[PET-OMAD-S (machine-learned potential)] trigonal Al2TeO6 in P-31m, no. 162, ε_biax = +3% in the (11-20) plane: mean atomic volume = 10 A^3/atom